{"compound": "2D heterostructure ZrS2/WSSe", "method": "r²SCAN+rVV10 with HSE06 band edges", "electron barrier from the lower sheet into the upper [eV]": -1.63}
{"compound": "Pm-3m CsCl(110) on P3121 BaZnO2(01-12)", "method": "r²SCAN+rVV10 with HSE06 band edges", "valence offset (film less substrate) [eV]": -1.19, "conduction offset (film less substrate) [eV]": 1.42}
{"compound": "NaHoS2 (10-14) on top of Bi2TeO5 (100)", "method": "r²SCAN+rVV10", "work of separation [J/m²]": 0.683, "shortest distance across [Å]": 2.27, "interface dipole [eV]": 0.478}
{"compound": "C2/m Lu2Si2O7(110) on C2/m Y2Si2O7(110)", "method": "r²SCAN+rVV10", "work of separation [J/m²]": 2.72, "shortest distance across [Å]": 2.18, "interface dipole [eV]": 0.379}
{"compound": "film of TiN (001) on TiO2 (110) (rutile structure)", "method": "r²SCAN+rVV10", "spacing [Å]": 2.06}
{"compound": "SrF2 (110) on top of LaTaO4 (100)", "method": "r²SCAN+rVV10", "work of separation [J/m²]": 1.63, "shortest distance across [Å]": 2.43, "interface dipole [eV]": -1.26}
{"compound": "PbTe (110)/CdSiAs2 (110) interface", "method": "r²SCAN+rVV10 with HSE06 band edges", "valence offset (film less substrate) [eV]": 0.141, "conduction offset (film less substrate) [eV]": -0.927}
{"compound": "SiO2 (001) [P4_12_12]/Ta2O5 (110) interface, coincidence cell 2", "lab value": "the interface of SiO2 with Ta2O5: conduction band offset 3.1 eV (in size, film)", "method": "r²SCAN+rVV10 with HSE06 band edges", "valence offset (film less substrate) [eV]": -1.04, "conduction offset (film less substrate) [eV]": 1.83}
{"compound": "TiIr3 (100) on top of SrTiO3 (100)", "method": "r²SCAN+rVV10", "shortest distance across [Å]": 2.03, "interface dipole [eV]": 0.831}
{"compound": "P42/mnm RuO2(101) on I4/mcm Ir3Si(101)", "method": "r²SCAN+rVV10", "work of separation [J/m²]": 2.72, "shortest distance across [Å]": 1.68, "contact potential [eV]": 0.132}
{"compound": "Be2HfF8", "space_group": "P4/nnc, tetragonal", "method": "r2SCAN", "magnetic moment [μB per atom]": 0.00}
{"compound": "Im-3m Na(110) on F-43m GaSb(110)", "method": "r²SCAN+rVV10 with HSE06 band edges", "remark": "this method failed a lab check: a barrier's change between two metals on one substrate", "electron barrier [eV]": 0.612, "hole barrier [eV]": 0.00192}